Calculated properties

Hf8C3N4 (C2/m)
functional: the RPA on the bulk modulus (on r2SCAN's orbitals)
bulk modulus K calculated within the RPA: 249 GPa

Mg4Te3Se (Pmn2_1)
functional: diffusion Monte Carlo on cohesion (with LDA's fixed nodes)
diffusion Monte Carlo cohesive energy: 3.216 eV per atom

ScTaN2 (P63/mmc)
functional: r2SCAN meta-GGA
shear strain at maximum shear stress: 25 %
τ_ideal on (001) along [100]: 30.58 GPa

NaI3O8 (P-4)
functional: diffusion Monte Carlo on cohesion (with LDA's fixed nodes, against r2SCAN)
DMC correction to the cohesive energy: -0.18 eV per atom

Zr4TaAl3 (I4/mcm), (112) surface
functional: r2SCAN meta-GGA
E_surf: 2.1 J/m²

strontium pyrotantalate (P2_1/c)
functional: r2SCAN meta-GGA
D_calc: 7.02 g cm⁻³
formation energy with respect to competing phases: -12 meV per atom
cohesion energy: 6.91 eV per atom

Ti2Ni3Zn (P-3m1)
functional: DFT (PBEsol)
net magnetization: 0.0 μB/atom

CaAl12Si4O27 (P-3)
functional: HSE06 hybrid DFT
calculated VBM–CBM gap: 7.6 eV

La3MnFeS7 (P6_3)
functional: the calculation of canting by spin-orbit coupling (symmetry alone)
canting angle of the magnetic moments: 0.00 degrees
net canted moment per magnetic ion: 0.000 Bohr magnetons
weak magnetic polarization (μ0M): 0 mT

K5AgI4 (I4/m)
functional: r2SCAN meta-GGA
D_calc: 3.04 g cm⁻³
formation energy with respect to competing phases: 52 meV per atom
cohesion energy: 2.53 eV per atom

Ca2MnF6 (P-3m1)
functional: r2SCAN+U
net magnetization: 0.0 μB/atom

Ba3Ti2O7 (I4/mmm)
functional: r2SCAN meta-GGA
ε_elec from r2SCAN: 5.15

In2SbP (I-42d)
functional: AFQMC on the volume (with the RPA's size correction)
AFQMC atomic volume: 29.27 Å3/atom
relative change in cell volume on going from DFT to auxiliary-field QMC: -2.7 %
AFQMC bulk modulus: 69 GPa

KTi4N5 (R-3m)
functional: PBEsol+DMFT at 600 K, paramagnetic
DMFT mass renormalization: 1.18
Sommerfeld constant per formula unit calculated within DMFT: 5.5 mJ/(mol K²)
equal-time local moment from DMFT: 1.42 Bohr magnetons
long-time local moment from DMFT: 0.09 Bohr magnetons
paramagnetic DMFT band gap: 0.0 eV

CrOF (Pmmn)
functional: derived from the RPA on the spins' coupling (on r2SCAN+U's orbitals)
remark: too small to rank the orders
ΔE_RPA = E(FM) − E(lowest antiparallel order): 0.9 meV per magnetic atom

Ag2HgSiSe4 (I-42m)
functional: r2SCAN meta-GGA
mean atomic volume: 26 Å3/atom

Hf2CoCuSn2 (0001) (P3m1), without spin polarization
functional: r2SCAN meta-GGA
E_surf: 1.7 J/m²

Tb5AsS5 (C2/m)
functional: r2SCAN meta-GGA
mean atomic volume: 24 Å3/atom

Co2Al (001) (P4/mmm)
functional: r2SCAN meta-GGA
E_surf: 2.4 J/m²

CuFeO3 (R-3)
functional: r2SCAN meta-GGA
ΔEf: -1.1 eV per atom

NiRh3 (I4/mmm)
functional: r2SCAN meta-GGA
largest site-resolved magnetic moment: 0.95 Bohr magnetons
magnetisation μ0M: 0.39 T
Fermi-level spin polarization magnitude: 33 %
energetic preference for ferromagnetism over the lowest-lying alternative ordering: 66 meV per magnetic atom

Ca3Si2P4 (P2_1/c)
functional: r2SCAN meta-GGA
net magnetization: 0.0 μB/atom

scheelite strontium tungsten oxide (I4_1/a)
functional: G0W0@r2SCAN, before the exciton
calculated G0W0 band gap without excitonic effects: 7.06 eV

Sr3(BO3)P (P63/mmc), (10-12) surface
functional: r2SCAN meta-GGA
remark: may be polar
E_surf: 1.4 J/m²

NbMo2O6 (P4_2/mnm)
functional: r2SCAN meta-GGA
bulk modulus K: 225 GPa

angelellite (Fe4O3(AsO4)2)
functional: PBEsol+DMFT at 600 K
share of the density of states projected onto magnetic ions at the poorer edge of that gap: 42 %

MgTi4Co5 (R-3m)
functional: r2SCAN meta-GGA
net magnetization: 0.3 μB/atom

Ir3Zn2Si (Cmmm)
functional: the RPA on formation and cohesion (on r2SCAN's orbitals)
RPA atomization energy per atom: 5.17 eV per atom
RPA-calculated E_form: -0.43 eV per atom

Cu6NbO8 (I422)
functional: r2SCAN meta-GGA
net magnetization: 0.0 μB/atom

Sr2IrO5 (Pnma)
functional: r2SCAN+rVV10
rigidity modulus: 59 GPa
elastic modulus (E): 150 GPa

InGa2AlO6 (P-1)
functional: HSE06 hybrid DFT
calculated VBM–CBM gap: 4.2 eV

Ca3MgSi2O8 (P21/c)
functional: r2SCAN meta-GGA
D_calc: 3.33 g cm⁻³
formation energy with respect to competing phases: 17 meV per atom
cohesion energy: 6.11 eV per atom
observed: density 3.33 g/cm³ (merwinite)